ZrZnInAl (Pmmm) by optB88-vdW => ΔHf -0.34 eV atom⁻¹
Pb3Sn3S2Se4 (P-3m1) by MS-B86bl (remark: doubtful: it includes the strain energy of another functional's geometry) => ΔHf -0.39 eV atom⁻¹
Ga3Al2N2Sb3 (I-4m2) by LDA (remark: doubtful: it includes the strain energy of another functional's geometry) => ΔHf -0.09 eV atom⁻¹
MgCuGaSe3 (Cm) by HSE06 => ΔHf -0.87 eV atom⁻¹
Sr2RuCdO6 (C2/m) by PBEsol => ΔHf -1.83 eV atom⁻¹
Rh5Sn (R32) by HSE06 (remark: doubtful: it includes the strain energy of another functional's geometry) => ΔHf -0.16 eV atom⁻¹
Ga3BP3Bi (Amm2) by PET-OMat-S (machine-learned potential) => ΔHf -0.12 eV atom⁻¹
Hg3Ga3Sb2AsTe3 (Cm) by optB88-vdW (remark: doubtful: it includes the strain energy of another functional's geometry) => ΔHf -0.18 eV atom⁻¹